Computed values

Compound  Space group  Case  experiment  Method  Remark  Mean electron mass [m_e]
HfZr2TiO8  Pm  -1.2% biaxial strain in the (001) plane  -  GGA-PBEsol  doubtful  3.01
HgPbSSe  R3m  -  -  revPBE  doubtful: the gap is so narrow that the bands may be inverted  0.19
clinopyroxene MgGeO$_3$  C2/c  -  -  GGA-PBE  -  0.35
Ba$_2$Bi$_2$O$_5$  P2$_1$/c  -2.4% (001) biaxial strain  -  GGA-PBE  -  0.72
H$_4$ScNF$_4$  I4/mcm  -  -  r2SCAN+D3(BJ)  -  0.59
Na$_2$ZnSiO$_4$  Pc  -1.2% (001) biaxial strain  -  revPBE  -  0.43
ZnS  P3m1  -2.4% uniaxial strain parallel to [0001]  unstrained ZnS (phase not stated): electron mass = 0.28 m_e (300 K)  GGA-PBEsol  -  0.17
GeSi$_2$N$_4$  Pm  +3% biaxial (001) strain at constant perpendicular cell length  -  GGA-PBEsol  -  0.37